Simulation summary

crystal  system  functional  remark  result
the reaction CNH2* → NH2* + C* on Si/Ti-terminated Ti5Si3(0001)  -  harmonic transition-state theory on optB88-vdW//rev-vdW-DF2  the same calculation in rev-vdW-DF2 missed its lab check on barriers; the program warned about an electronic state; an adsorbed atom has sunk below the surface; a lower path, on which other bonds change too, may exist  lg(k_rev/s⁻¹) at 300 °C, site-normalised, unit coverages -25.1
SiH4(a) → SiH3(a) + H(a) on Si-terminated t-MoSi2(112) predosed to a coverage of 16.9 F atoms/nm²  1.24 nm² surface supercell  harmonic transition-state theory on r²SCAN+rVV10//rev-vdW-DF2  the same calculation in rev-vdW-DF2 missed its lab check on clean surfaces' barriers; the surface itself rearranges; the layer rearranges into a higher form than its reference, and a lower one may exist; the layer has a lower arrangement that the search missed; may include a further rebuilding of the surface  lg(k_rev/s⁻¹) at 300 °C, site-normalised, unit coverages 2.9
SiH3Cl* dissociation into SiH3* and Cl* on Si-terminated CoSi2(111) with 5.4 preadsorbed Co atoms per nm²  1.12 nm² surface supercell  harmonic transition-state theory on rev-vdW-DF2  this method missed its lab check on clean surfaces' barriers; the barrier may be too low, as DFT didn't follow the whole path  lg(k_rev/s⁻¹) at 300 °C, site-normalised, unit coverages 3.6; reactive sticking coefficient at 300 °C (log10) 0.0
conversion of adsorbed Al(C2H5)3Cl and adsorbed RuCl(CO)3 into adsorbed Al(C2H5)2Cl and adsorbed Ru(C2H5)Cl(CO)3 on Al/Ru-terminated RuAl(110)  -  harmonic transition-state theory on r²SCAN+rVV10//rev-vdW-DF2  the same calculation in rev-vdW-DF2 missed its lab check on barriers; a ligand is bound by another atom than usual; a lower path, on which other bonds change too, may exist; the barrier may be far too high, as the path may not begin at the reactant's lowest pose; only an estimate, as no saddle converged; the slab's lower magnetic state isn't used  lg(k_rev/s⁻¹) at 300 °C, site-normalised, unit coverages -15.9
the reaction Mo(C6H6)2* → Mo(cyclo[CCHCHCHCHCH])(C6H6)* + H* on Mo/N-terminated β-Mo2N(001)  -  harmonic transition-state theory on r²SCAN+rVV10//rev-vdW-DF2  the same calculation in rev-vdW-DF2 missed its lab check on barriers; an adsorbate's ring lies on the surface, and has nearly left its metal  lg(k_rev/s⁻¹) at 300 °C, site-normalised, unit coverages -18.3
SiHF3(ads) → SiF3(ads) + H(ads) on the Ir(100) surface  -  harmonic transition-state theory on r²SCAN+rVV10//rev-vdW-DF2  the same calculation in rev-vdW-DF2 missed its lab check on barriers; it probably has a faster way to split; no saddle was found on the path; a reactant or product has no intact minimum  lg(k_rev/s⁻¹) at 300 °C, site-normalised, unit coverages -4.3
elementary step MoOCl3* + * → MoOCl2* + Cl* on Mo5Si3(110) with Si termination  -  harmonic transition-state theory on optB88-vdW//rev-vdW-DF2  the same calculation in rev-vdW-DF2 missed its lab check on barriers; the barrier may be too low, as DFT didn't follow the whole path  lg(k_rev/s⁻¹) at 300 °C, site-normalised, unit coverages 5.3; reactive sticking coefficient at 300 °C (log10) 0.0
elementary step AlI3* + * → AlI2* + I* on NiAl(100) with Al termination  -  harmonic transition-state theory on r²SCAN+rVV10//rev-vdW-DF2  the same calculation in rev-vdW-DF2 missed its lab check on barriers; an adsorbate has partly split; it probably has a faster way to split  lg(k_rev/s⁻¹) at 300 °C, site-normalised, unit coverages 8.9